Computed values

With harmonic transition-state theory on optB88-vdW//rev-vdW-DF2, we obtain for the reaction AlH3(N(CH3)3)* → AlH2(N(CH3)3)* + H* on Al-terminated Al3Ta(110) precovered with 8.6 CH3O per nm² (surface cell area 1.4 nm²) (remark: the same calculation in rev-vdW-DF2 missed its lab check on clean surfaces' barriers; the layer has a lower arrangement that the search missed; the surface itself rearranges; the layer rearranges into a higher form than its reference, and a lower one may exist; any barrier to entering the layer is left out; only an estimate, as no saddle converged; may be too fast, as any rise to the separated fragments isn't counted) a log₁₀ of the reaction probability per gas-surface collision at 300 °C, without blocking by the layer of -6.1.
Calculations on a C atom (in C6H16HfN2; bonded to 3 H and C; one of 2 alike) of the adsorbed product of the step O-H* + O-Hf(NEtMe)3* → (O)2Hf(NEtMe)2* + HNEtMe (earlier: Hf(NEtMe)4 binds at O-H and loses NEtMe as HNEtMe) on amorphous Ta2O5 with 4.7 OH per nm² (coverage 0.79 per nm²) with r2SCAN on r2SCAN+rVV10 geometries (remark: one small patch, and a learned potential made the glass; the surface is metastable, as it has a lower form; the product may have lower forms) yield an initial-state Bader charge of C (no core hole) of -0.01 e, a q$_{Bader}$(C) with the core hole (hole charge included) of -1.13 e, a screening electrons gained by the adsorbate with the core hole (Bader count, which overstates charge transfer) of 0.07 and a highest minus lowest initial-state C 1s core-level shift (CLS) among like atoms of 0.23 eV.
With HSE06, we obtain for O at a regular As–As bond near the interface of Al$_{2}$O$_{3}$ on In$_{0.5}$Ga$_{0.5}$As(001) with an As-terminated surface (d = 1.2 Å into In$_{0.5}$Ga$_{0.5}$As, interface 1: upper As-term. In$_{0.5}$Ga$_{0.5}$As(001)/Al$_{2}$O$_{3}$) (remark: one site in one model; this method missed its lab check) a Fermi contact coupling of 75As at the atom carrying the most spin, charge state +1 of 36.7 MHz.
With rev-vdW-DF2, we obtain for the reaction Al(N(CH3)2)3Cl* → Al(N(CH3)2)2Cl* + N(CH3)2* on Al/Cu-terminated η2-CuAl(001) (axes b < c < a) (remark: DFT didn't follow the whole path) a r(Al···N) of the scissile bond in the transition structure of 2.03 Å, an abs(ν$_{imag}$) at the TS, rigid slab of 35 cm⁻¹, a q$_{Bader}$(ads) at the TS of -1.00 e and a ΔZPE‡ (forward) of -0.07 eV.
With transition-state theory on r2SCAN+rVV10, we obtain for the reaction O-ZnMe* + H2O → O-Zn(OH)* + CH4 (co-reactant's ligand exchange; following O-H* + ZnMe2 → O-ZnMe* + CH4; the grafted Zn is bonded to one O and one OH of the surface) on hydroxylated rutile SnO2(110), with 4.7 terminal OH and 4.7 bridging OH per nm² (1.29 nm² cell) (remark: this method missed its lab check on barriers; sensitive to the slab's thickness) a log10 of the rate constant in s⁻¹ from the adsorbed state at 400 °C of 4.7.
Calculations on a single Cl adatom on Mo(211) with r2SCAN+rVV10 (remark: not checked against measurements; the slab's magnetism may be an artefact) yield an E$_{ads}$ (vs. isolated atom, negative = bound) of -4.871 eV.
Calculations on CH$_{2}$CH$_{2}$OH on Ir(111) precovered with C5HF6O2 (hfac) at 1.9 per nm² (1.61 nm² cell, hfac: hexafluoroacetylacetonate) with rev-vdW-DF2 (remark: this method missed its lab check on clean surfaces; the clean surface's cell may differ in width) yield an adsorption energy relative to that on the clean surface (positive = destabilized) of -0.07 eV.
Calculations on the GaS/Ga$_{2}$Te$_{3}$ heterobilayer with polar α-In$_{2}$Se$_{3}$-type Ga$_{2}$Te$_{3}$ (2×2 top layer, 30° interlayer rotation, √3×√3 polar bottom layer strained to fit, its intrinsic dipole pointing away from GaS above its sixfold side) with optB86b-vdW (remark: not checked against measurements; sensitive to the choice of valence shells) yield an interlayer binding energy E$_{b}$ of 16.17 meV/Å^2 and an interlayer distance between facing atomic planes of 3.510 Å.
Calculations on Zr on Hf's site in HfO2 (Pca21) (charge -1, spin 1/2, about C1 symmetry, nucleus: O with 3 Hf at 2.03 to 2.16 Å, 3.54 Å from the atom with the most spin) with r2SCAN on HSE06 geometries (remark: the electron may be partly the host's own; in a test radical the isotropic part was over 25% off the all-electron value) yield an isotropic part of the ¹⁷O hyperfine tensor of -23.8 MHz and an electron–nuclear dipolar coupling constant T for ¹⁷O (A∥ = A$_{iso}$ + 2T) of -4.03 MHz.
With HSE06 on r2SCAN geometries, we obtain for an O atom (bonded to 2 In and 1 Ga at 1.86 to 2.20 Å) in a-InGaO (In:Ga = 3:1) (defect-free, melt-quenched sample 7) (remark: such values missed their lab check; a learned potential made the glass) an electric quadrupole coupling constant C_Q of the O-17 nucleus of 5.71 MHz.
With PBEsol, we obtain for Rh/Au(100) (single adatom) (remark: the same calculation in r2SCAN+rVV10 missed its lab check on barriers; the adatom is metastable, as it's lower once it enters or rearranges the surface; functionals disagree on its spin) a lowest hopping diffusion barrier of 1.370 eV and an activation energy for adatom exchange with a surface atom of 0.307 eV.
Calculations on an O atom (bonded to 1 Ga and 2 Zn; to 1 Ga and 3 Zn without the defect; 2.79 Å from the defect) at an O vacancy with one H 3.9 Å away (charge -1; as H on metal; the missing O was bonded to 4 Zn; the metals nearest to the vacant site are Zn at 1.6 Å, Zn at 1.8 Å, Zn at 1.9 Å, Zn at 2.1 Å and Zn at 2.9 Å) in a-GaZnO (Ga:Zn = 1:2) with LAK on r2SCAN geometries (remark: such values missed their lab check; a learned potential made the glass; it may ionize in a larger cell; metals trap two of the electrons, and in HSE06 such forms are almost never as stable as charge +1) yield an electric quadrupole coupling constant C_Q of the O-17 nucleus of 4.00 MHz.
Calculations on the etch step (*Ge)(*Si)GeCl2 + H(g) → (*Si)GeHCl2 + *Ge• (H• breaking the Ge-Ge back bond; once the site has reacted with 1 Cl2) on (100)-oriented Si$_{0.5}$Ge$_{0.5}$ with a 2×1 surface whose dimer atoms each carry one Cl (at a site with one Ge that starts bonded to Cl at 2.18, Cl at 2.27, Si at 2.44 and Ge at 2.52 Å, whose 2.52 Å bond breaks, 1.22 nm² cell) with r2SCAN+rVV10 (remark: this method missed its lab check on barriers; includes the strain of a crowded layer; one random arrangement of the alloy; other bonds change too; semilocal DFT tends to lower or remove radicals' barriers; the saddle may be that of another motion) yield an energy barrier measured from an intermediate state of 0.14 eV, a transition state energy E$_{TS}$ referenced to the free reactants of 0.00 eV, a reverse barrier height of 1.85 eV and an overall barrier height (largest energy of any state relative to any preceding state) of 0.14 eV.
Calculations on Ge on P's site in zinc-blende InP (F-43m) (net spin 1 μB at charge 0 and 0 μB at charge -1) with HISS yield an offset ΔQ of the potential energy curve minima for charge states 0 and -1 of 2.61 amu^½ Å and a maximum displacement of any atom between the q = 0 and q = -1 geometries of 0.13 Å.
With rev-vdW-DF2//r2SCAN+rVV10, we obtain for the reaction MgCl2* → Mg vacancy + MgCl2(g) at a top Mg atom (originally bonded to 3 O and 3 F) on fluorinated MgO(111), with 13.1 F per nm² (1.22 nm² cell) (remark: not checked against measurements; a state may be metastable) an energy change on desorption of the etch product of 4.37 eV.
With RPBE//r2SCAN+rVV10, we obtain for the reaction Pd(OH)* + Cl* → Pd vacancy + PdCl(OH)(g) at a top Pd atom (originally bonded to 4 Cl) on α-PdCl$_{2}$(110) surface (1.55 nm² surface cell) (remark: not checked against measurements; another spin state is close in energy) an energy change on desorption of the etch product of 2.43 eV.